- aqueous [Co(C4H4O5)(H2O)3], octahedral, quartet, ligand bound by 1 alcohol OH and 2 carboxyl O, protonated at coordinated alcohol O; ligand, in any protonation state: L-malate: ωB97M-V/SMD//B3LYP-D4 with no outer waters E(HOMO) -9.625 eV, lowest unoccupied MO energy (orbital may be spatially diffuse) 0.552 eV, ΔE_solv (continuum model) -286.5 kJ/mol, magnitude of the dipole moment 23.41 D